Simulation summary

[GGA-PBEsol] Mg2ScAg3 (P4/mmm): volume = 18.3 Å³ per atom